Q: What does HSE give for Au2P2S6 in C2/m?
A: The theoretical monolayer band gap is 0.12 eV.

Task: estimate the r2SCAN+rVV10 with HSE06 band edges result for an As monovacancy (V(As)) in Ge3As2Se6 in No. 166 (in the growth limit that most favours this defect) (remark: Its formation energy is below zero at every Fermi level, so either the crystal takes up this defect in bulk, or a competing phase that would limit it isn't listed).
Answer: ΔEf(q = 0) with the Fermi energy at the VBM -1.06 eV, ΔEf(q = -1) with the Fermi energy at the VBM -1.06 eV, ΔEf(q = -2) with the Fermi energy at the VBM -1.05 eV and ΔEf(q = -3) with the Fermi energy at the VBM -1.04 eV

Task: estimate the r²SCAN result for the (0 0 1) face of Ca2RhNbO6 in No. 14 (2 O termination above RhNb and, on the other side, Ca2O2 termination above 2 O).
Answer: γ_avg 1.44 J m⁻², energy of occupied surface states above the valence band maximum 0.67 eV, energy of the lowest unoccupied surface state below the CBM 0.15 eV and half the trace of the mean surface stress tensor (tensile positive) 0.6 N/m

Q: What does r²SCAN give for the (0 0 1) face of Pd5AlGe in No. 123 (Ge termination above 2 Pd and, on the other side, 2 Pd termination above PdAl)?
A: The γ_avg is 1.73 J m⁻² and the half the trace of the mean surface stress tensor (tensile positive) is 1.3 N/m.

Q: What does r²SCAN give for the (0 0 1) face of Zr2(PO4)2(SeO4) in No. 9 (ZrO termination above O and, on the other side, O termination above Zr)?
A: The γ_avg is 0.95 J m⁻², the energy of occupied surface states above the valence band maximum is 0.83 eV, the energy of the lowest unoccupied surface state below the CBM is 0.27 eV and the half the trace of the mean surface stress tensor (tensile positive) is 0.1 N/m.

Task: estimate the HSE result for H(i) diffusion in Si3N4 (trisilicon tetranitride) (β-phase, 1- charge state) (remark: this method missed its lab check).
Answer: barrier height for migration in the [0 0 1] direction 0.78 eV

Task: estimate the r²SCAN result for the (0 1 0) face of clinopyroxene CaMgGe2O6 (MgO2 termination above CaO2, from the bulk band edges).
Answer: VBM depth below vacuum 6.67 eV

Q: What does r2SCAN with HSE06 band edges give for Be on B's site in BiBO3 in P21/c (remark: further charges may be stable)?
A: The number of unpaired spins in charge state 0 is 1 and the number of unpaired spins in charge state -1 is 0.00.

Q: What does r2SCAN+rVV10 give for the (1 1 -2) face of C10H8Br4CdN2 in No. 14 (HBr (out of HBr2) termination above N and, on the other side, Br (out of HBr2) termination above Cd, HBr2 and N)?
A: The γ_avg is 0.20 J m⁻² and the half the trace of the mean surface stress tensor (tensile positive) is 0.1 N/m.

Task: estimate the HSE result for the B–B complex (B(Be)–B(Be)) in wurtzite beryllia in No. 186 (remark: B_Be–B_Be(-6) has rearranged away from the named sites; some electrons of B_Be–B_Be(-6) may be the host's own; B_Be–B_Be(-6) may not be converged; B_Be(-4) can rearrange into a lower defect; B_Be(-4) may not be converged).
Answer: association energy (n-type limit, EF = Ec, energy released on pairing) -0.32 eV

Q: What does r²SCAN give for a self-trapped hole polaron in Cu3P4S3Br3 in No. 62 (remark: no self-trapped carrier was found)?
A: The polaron self-trapping energy is 0.00 eV.

Q: What does r2SCAN with HSE06 band edges give for an As-on-S substitution (As(S)) in ZrP2S6 in No. 84 (4j, frac. coords. 0.18 0.84 0)?
A: The spectral width of the emission at T = 300 K (h⁺ capture, initial q = -1) is 0.37 eV.